We ran r²SCAN+rVV10 on neutral arsenic on the phosphorus site (site 2 of 6) in In$_{2}$Ga$_{2}$P$_{3}$As (space group No. 6) (pure-element reservoirs, 32-atom supercell) and found that its defect formation energy is 0.04 eV. When Br substituting for Se in Ga2Se2Te (space group I41md) (1 in 16) is calculated with PET-MAD-S 1.6 (machine-learned potential), the energy of substitution is 0.30 eV. When a neutral indium-site vacancy (site 1 of 4) in In$_{4}$Ga$_{3}$P$_{7}$ (indium gallium phosphide) (space group No. 8) (supercell of 42 atoms) is calculated with r2SCAN (remark: doubtful), the calculated largest E$_{g}$ near the Fermi energy is 0.507 eV. We ran PBEsol on B$_{2}$PSb(11-20) (space group No. 160) (8.6 Å thin film) and found that its ionization energy is 5.00 eV.